Simulation summary

crystal & symmetry & method & remark & result \\
\hline
potassium ditungstate & P2$_1$/c, #14 & G0W0 with the Bethe-Salpeter equation (from r2SCAN) & - & energy of the lowest direct exciton by G0W0 and the Bethe-Salpeter equation 4.11 eV; calculated binding energy of the exciton that the optical gap counts 1.02 eV \\
TeSeO$_4$ & Ima2, #46 & G0W0 with the Bethe-Salpeter equation (from r2SCAN) & - & energy of the lowest direct exciton by G0W0 and the Bethe-Salpeter equation 4.47 eV; calculated binding energy of the exciton that the optical gap counts 0.62 eV \\
Rb$_4$Au$_3$Br & P4/mmm, #123 & G0W0 with the Bethe-Salpeter equation (from r2SCAN) & - & energy of the lowest direct exciton by G0W0 and the Bethe-Salpeter equation 3.12 eV; calculated binding energy of the exciton that the optical gap counts 0.35 eV \\
CaAuTiNbO6 & R3 & G0W0 with the Bethe-Salpeter equation (from r2SCAN) & - & energy of the lowest direct exciton by G0W0 and the Bethe-Salpeter equation 2.83 eV; calculated binding energy of the exciton that the optical gap counts 0.34 eV \\
BeTe & F-43m & G0W0 with the Wannier-Mott model (from r2SCAN) & with the binding by the Wannier-Mott model & energy of the lowest direct exciton by G0W0 and the Bethe-Salpeter equation 5.02 eV \\
GeIrSe & P2$_1$/c, #14 & G0W0 with the Wannier-Mott model (from r2SCAN) & - & energy of the lowest direct exciton by G0W0 and the Bethe-Salpeter equation 1.62 eV \\
HgTc$_2$O$_8$ & P-3, #147 & G0W0 with the Bethe-Salpeter equation (from r2SCAN) & - & energy of the lowest direct exciton by G0W0 and the Bethe-Salpeter equation 3.19 eV; binding energy of the lowest singlet exciton on G0W0's levels 1.31 eV \\
PdTa2O6 & Immm & G0W0 with the Bethe-Salpeter equation (from r2SCAN) & - & energy of the lowest direct exciton by G0W0 and the Bethe-Salpeter equation 1.76 eV; binding energy of the lowest singlet exciton on G0W0's levels 0.33 eV \\
RuC & F-43m & G0W0 with the Wannier-Mott model (from r2SCAN) & with the binding by the Wannier-Mott model & energy of the lowest direct exciton by G0W0 and the Bethe-Salpeter equation 1.13 eV \\
wolframite indium tantalate & - & G0W0 with the Bethe-Salpeter equation (from r2SCAN) & - & energy of the lowest direct exciton by G0W0 and the Bethe-Salpeter equation 5.30 eV; calculated binding energy of the exciton that the optical gap counts 0.65 eV \\
3C-silicon carbide & - & G0W0 with the Wannier-Mott model (from r2SCAN) & with the binding by the Wannier-Mott model & energy of the lowest direct exciton by G0W0 and the Bethe-Salpeter equation 5.95 eV \\
cubic boron arsenide & - & G0W0 with the Wannier-Mott model (from r2SCAN) & with the binding by the Wannier-Mott model & energy of the lowest direct exciton by G0W0 and the Bethe-Salpeter equation 4.27 eV \\